1. Cs6AgAuSe2 (cesium silver gold selenide) (#187): hybrid DFT (HSE06) calculated Eg^dir 2.263 eV
2. Al2Si2P3Br3, 2D slab: GW (G0W0 from r2SCAN) calculated Eg^dir 4.335 eV
3. chlorine azide (#36), at 4 GPa: HSE06+D3 calculated Eg^dir 3.546 eV, harmonic average of the effective mass of holes over crystal directions 5.368 m_0
4. KBiHf2O6 (potassium bismuth hafnium oxide) (#38): DFT (r2SCAN) calculated Eg^dir 4.429 eV